Simulation summary

LiAs$_3$O$_8$ (space group C2/m), +1.5% biaxial strain in the (001) plane / r²SCAN / E$_{strained}$ − E$_{unstrained}$ 3.656 meV/atom / half-trace of the in-plane stress tensor (compression negative) 3.721 GPa
Sn$_2$PtS$_3$Se$_3$ (space group P3m1), -0.8% biaxial strain in the (0001) plane / MACE-MPA-0+D3(BJ) (machine-learned potential) / E$_{strained}$ − E$_{unstrained}$ 1.459 meV/atom / half-trace of the in-plane stress tensor (compression negative) -1.308 GPa
Co2Ni2Cu3 (space group Imm2), -1.5% uniaxial strain along [001], other dimensions held / MACE-MPA-0 (machine-learned potential) / E$_{strained}$ − E$_{unstrained}$ 2.515 meV/atom / uniaxial stress (tension positive) -4.866 GPa
Mg$_2$ZrTiO$_6$ (space group R3), +3% biaxial strain in the (11-20) plane / rigid-ion Morse (force field) / E$_{strained}$ − E$_{unstrained}$ 19.82 meV/atom / half-trace of the in-plane stress tensor (compression negative) 9.205 GPa
In$_5$P$_3$Sb$_2$ (space group Imm2), +1.5% biaxial strain in the (001) plane / r²SCAN / E$_{strained}$ − E$_{unstrained}$ 3.037 meV/atom / half-trace of the in-plane stress tensor (compression negative) 1.109 GPa
ScAg$_5$ (space group C2/m), +2% biaxial strain in the (010) plane, other dimensions held / PET-MAD-S 1.6 (machine-learned potential) / E$_{strained}$ − E$_{unstrained}$ 7.630 meV/atom / half-trace of the in-plane stress tensor (compression negative) 3.210 GPa
Co$_3$Al$_4$ (space group I4/mmm), +1.5% biaxial strain in the (001) plane, other dimensions held / MEAM (force field) (remark: doubtful: it relaxed to a cell whose proportions differ from the given one's by over 8%) / E$_{strained}$ − E$_{unstrained}$ 4.983 meV/atom / half-trace of the in-plane stress tensor (compression negative) 4.080 GPa
Ca$_2$In (space group Pnma), -1% biaxial strain in the (001) plane / PET-MAD-S 1.6 (machine-learned potential) / E$_{strained}$ − E$_{unstrained}$ 1.135 meV/atom / half-trace of the in-plane stress tensor (compression negative) -0.580 GPa
SiS (space group Cmc21), +0.75% uniaxial strain along [100] / DFT-LDA / E$_{strained}$ − E$_{unstrained}$ 0.605 meV/atom / uniaxial stress (tension positive) 1.252 GPa
K$_2$AuCuSe$_2$ (space group C2/m), +1.5% biaxial strain in the (010) plane, other dimensions held / r²SCAN / E$_{strained}$ − E$_{unstrained}$ 2.390 meV/atom / half-trace of the in-plane stress tensor (compression negative) 0.884 GPa
Li2BaCd2Ge2 (space group R-3m), +2% uniaxial strain along [1-100], other dimensions held / CHGNet 0.3.0 (machine-learned potential) / E$_{strained}$ − E$_{unstrained}$ 1.432 meV/atom / uniaxial stress (tension positive) 1.003 GPa
CoIrPt4Al8 (space group C2/m), -0.8% biaxial strain in the (010) plane / PET-OMAD-S (machine-learned potential) / E$_{strained}$ − E$_{unstrained}$ 1.944 meV/atom / half-trace of the in-plane stress tensor (compression negative) -2.633 GPa
La$_2$NiCu (space group Amm2), +2.25% shear strain between [100] and [001] / PET-OMat-S (machine-learned potential) / E$_{strained}$ − E$_{unstrained}$ 0.629 meV/atom / shearing stress (τ) 0.378 GPa
Pb$_3$SnS$_2$Se$_2$ (space group Pmm2), +1.5% uniaxial strain along [100] / GGA-PBEsol / E$_{strained}$ − E$_{unstrained}$ 0.900 meV/atom / uniaxial stress (tension positive) 0.755 GPa
Fe3CoMnNi (space group P4mm), -1.6% biaxial strain in the (001) plane / PET-OMat-S (machine-learned potential) / E$_{strained}$ − E$_{unstrained}$ 1.769 meV/atom / half-trace of the in-plane stress tensor (compression negative) -1.461 GPa
Nb4GaC3 (space group P63/mmc), +1.6% biaxial strain in the (0001) plane / PET-MAD-S 1.6 (machine-learned potential) / E$_{strained}$ − E$_{unstrained}$ 6.584 meV/atom / half-trace of the in-plane stress tensor (compression negative) 5.050 GPa